## sphalerite (ZnS)
PBE+D4 results
remark: doubtful: it includes the strain energy of another functional's geometry
energy relative to the P63mc (form 1) phase: -3.19 meV per atom